DFT results

Zr6PdSn2 (P31m), neutral Sn interstitial, 27-atom cell, from the pure elements by GGA-PBEsol → defect formation energy 1.30 eV
Ti2SiMoC4 (P3m1), B-on-C substitution (next to 1 Si and 3 Ti), 1 of 16 replaced by SG4 → density of states within about 0.4 eV of the Fermi level 0.416 states/eV per atom
ordered In0.25Ga0.75Se0.875S0.125 (Cm), 2D sheet, 2-layer by rVV10 → calculated band gap 0.94 eV
Sr2RuRhSi2 (P-4m2), neutral Rh on the Si site, 24-atom supercell, elemental reference states by GGA-PBEsol → defect formation energy 2.50 eV
(001) BaCuBSe3 surface (C2/m), 21.2-Å-thick slab by vdW-DF → ionization potential 4.28 eV
B20 RuGe (P213), Zr substituting for Ru, 1 in 16 by r²SCAN → lattice constant a 4.887 Å, mean distance from the doped site to its 13 nearest neighbours 2.833 Å, change in volume per atom 2.046 %
(001) anticotunnite Li2O surface, 11.7-Å-thick slab by GGA-PBEsol → surface energy 0.67 J/m²
(110) TiNb surface (P4/mmm), 12.1-Å-thick slab by r2SCAN+SOC → calculated band gap 0.00 eV